According to DD-r²SCAN, Cr on Hf's site in monoclinic HfO2 (P21/c) (net spin 2 μB at charge 0 and 3 μB at charge -1) (remark: such values missed their lab check) has a classical (Franck-Condon) emission energy for radiative electron capture at charge 0 of 3.64 eV and a vertical absorption energy for exciting an electron from the defect at charge -1 to the conduction band of 6.02 eV.
According to r2SCAN, the point defect Ag_Si in beta-silicon nitride (total magnetic moment 1 μB for q = -2 and 0 μB for q = -3) (remark: such energies were too low in their lab check) has a classical (Franck-Condon) emission energy for radiative electron capture at charge -2 of 1.67 eV, a vertical absorption energy for exciting an electron from the defect at charge -3 to the conduction band of 2.93 eV, a vertical emission energy for radiative hole capture at charge state -3 of 2.06 eV and a vertical hole photoionization energy of the defect in charge state -2 of 3.32 eV.
According to r2SCAN, the point defect Cu_i in alpha-quartz silica (total magnetic moment 1 μB for q = 0 and 0 μB for q = -1, metastable configuration at q = 0) (remark: one charge is never the lowest (negative U); such energies were too low in their lab check) has a classical (Franck-Condon) emission energy for radiative electron capture at charge 0 of 2.47 eV, a vertical absorption energy for exciting an electron from the defect at charge -1 to the conduction band of 4.66 eV, a vertical emission energy for radiative hole capture at charge state -1 of 1.95 eV and a vertical hole photoionization energy of the defect in charge state 0 of 4.13 eV.
According to DD-r²SCAN, the point defect Nb_i in Si (silicon) (total magnetic moment 2 μB for q = +1 and 1 μB for q = 0) (remark: such values missed their lab check) has a classical (Franck-Condon) emission energy for radiative electron capture at charge +1 of 0.51 eV, a vertical absorption energy for exciting an electron from the defect at charge 0 to the conduction band of 0.67 eV, a vertical emission energy for radiative hole capture at charge state 0 of 0.48 eV and a vertical hole photoionization energy of the defect in charge state +1 of 0.63 eV.
At the HSE06 level, the point defect Pt_Si in 4H-silicon carbide (h configuration on the Si sublattice, M(q = +2) = 0 μ_B, M(q = +1) = 1 μ_B) (remark: such energies were too low in their lab check) shows a classical (Franck-Condon) emission energy for radiative electron capture at charge +2 of 2.26 eV, a vertical absorption energy for exciting an electron from the defect at charge +1 to the conduction band of 2.85 eV, a vertical emission energy for radiative hole capture at charge state +1 of 0.29 eV and a vertical hole photoionization energy of the defect in charge state +2 of 0.88 eV.